r2SCAN+U predicts that YCuFeO4 (space group P2/m) has a volumetric mass density of 5.24 g cm⁻³ and a decomposition energy ΔE_d (compound minus competing phases) of 54 meV atom⁻¹. r²SCAN gives NbZnF6 (space group #102) a volumetric mass density of 4.08 g cm⁻³, a decomposition energy ΔE_d (compound minus competing phases) of 59 meV atom⁻¹ and a cohesive energy of 4.60 eV/atom. When Nb3Si (Ti3P type, P42/n) is measured, the density is 7.52 g/cm³ (from lattice parameters). r²SCAN gives Nb3Si (space group #62) (non-spin-polarized) a volumetric mass density of 7.48 g cm⁻³, a cohesive energy of 6.49 eV/atom and a density of states at the Fermi level of 0.552 per eV per atom. r²SCAN gives AlFeGe2 (space group #164) a volumetric mass density of 5.37 g cm⁻³, a decomposition energy ΔE_d (compound minus competing phases) of 65 meV atom⁻¹, a cohesive energy of 4.06 eV/atom and a density of states at the Fermi level of 0.24 per eV per atom. r²SCAN predicts that MgSc3Si (space group #129) has a volumetric mass density of 2.75 g cm⁻³, a decomposition energy ΔE_d (compound minus competing phases) of 150 meV atom⁻¹, a cohesive energy of 3.99 eV/atom and a density of states at the Fermi level of 0.80 per eV per atom. r²SCAN gives HfPd2O6 (space group #164) a volumetric mass density of 7.32 g cm⁻³, a decomposition energy ΔE_d (compound minus competing phases) of 130 meV atom⁻¹ and a cohesive energy of 4.95 eV/atom. r²SCAN predicts that Zr2K2Rb4Se2BrClF8 (space group #99) has a volumetric mass density of 3.32 g cm⁻³, a decomposition energy ΔE_d (compound minus competing phases) of 27 meV atom⁻¹ and a cohesive energy of 4.47 eV/atom. r²SCAN predicts that Co2BeSi (space group Fm-3m) has a volumetric mass density of 6.85 g cm⁻³, a decomposition energy ΔE_d (compound minus competing phases) of -53 meV atom⁻¹, a cohesive energy of 4.98 eV/atom and a density of states at the Fermi level of 0.28 per eV per atom. r2SCAN+rVV10 predicts that Sn3O5 (space group #14) has a volumetric mass density of 6.58 g cm⁻³, a decomposition energy ΔE_d (compound minus competing phases) of 11 meV atom⁻¹ and a cohesive energy of 4.90 eV/atom. PBEsol predicts that In7Ge3 (space group #164) has a volumetric mass density of 6.57 g cm⁻³ and a density of states at the Fermi level of 0.31 per eV per atom. r2SCAN+U predicts that Li3MnAl2NbO7 (space group P3m1) has a volumetric mass density of 4.40 g cm⁻³ and a decomposition energy ΔE_d (compound minus competing phases) of 49 meV atom⁻¹. r²SCAN gives BeP2N4 (space group I-4) a volumetric mass density of 3.31 g cm⁻³, a decomposition energy ΔE_d (compound minus competing phases) of 105 meV atom⁻¹ and a cohesive energy of 4.99 eV/atom. r2SCAN+U gives CoWO6C (space group #7) a volumetric mass density of 5.30 g cm⁻³ and a decomposition energy ΔE_d (compound minus competing phases) of 53 meV atom⁻¹. r²SCAN gives MoZnN2 (space group #160) a volumetric mass density of 7.53 g cm⁻³ and a cohesive energy of 4.60 eV/atom. r2SCAN+rVV10 predicts that AuGaSiO5 (space group P21/c) has a volumetric mass density of 6.70 g cm⁻³, a decomposition energy ΔE_d (compound minus competing phases) of 56 meV atom⁻¹ and a cohesive energy of 5.05 eV/atom. r²SCAN gives Sr2Cu2O3 (space group Fdd2) a volumetric mass density of 5.22 g cm⁻³ and a cohesive energy of 4.79 eV/atom. r2SCAN+U gives Cu3MgGe4O12 (space group Pmma) a volumetric mass density of 4.86 g cm⁻³ and a decomposition energy ΔE_d (compound minus competing phases) of 37 meV atom⁻¹. r2SCAN+rVV10 gives Sn3Te2S10 (space group #12) a volumetric mass density of 4.33 g cm⁻³, a decomposition energy ΔE_d (compound minus competing phases) of 41 meV atom⁻¹ and a cohesive energy of 3.35 eV/atom. r²SCAN gives Mn2Co5Sb (space group Amm2) a volumetric mass density of 8.65 g cm⁻³, a decomposition energy ΔE_d (compound minus competing phases) of 68 meV atom⁻¹, a cohesive energy of 4.15 eV/atom and a density of states at the Fermi level of 0.41 per eV per atom. r²SCAN predicts that Cu2HfO3 (space group C2) has a volumetric mass density of 8.13 g cm⁻³, a decomposition energy ΔE_d (compound minus competing phases) of 79 meV atom⁻¹ and a cohesive energy of 5.86 eV/atom. r²SCAN gives InZnGeN3 (space group #4) a volumetric mass density of 6.45 g cm⁻³, a decomposition energy ΔE_d (compound minus competing phases) of 22 meV atom⁻¹ and a cohesive energy of 3.92 eV/atom. r²SCAN gives Sc2InN2 (space group P-3m1) a volumetric mass density of 4.30 g cm⁻³, a decomposition energy ΔE_d (compound minus competing phases) of 472 meV atom⁻¹, a cohesive energy of 5.28 eV/atom and a density of states at the Fermi level of 0.16 per eV per atom. r²SCAN gives In2SiO5 (space group #57) a volumetric mass density of 4.84 g cm⁻³ and a cohesive energy of 5.17 eV/atom. Experimentally, SbO2 (phase not stated) has a density of 6.64 g/cm³ (artificial, from specific gravity) and a cohesive energy of 4.1853 eV per atom (0 K). r²SCAN predicts that antimony tetroxide (SbO2) (space group #187) has a volumetric mass density of 5.24 g cm⁻³, a decomposition energy ΔE_d (compound minus competing phases) of 218 meV atom⁻¹ and a cohesive energy of 4.02 eV/atom.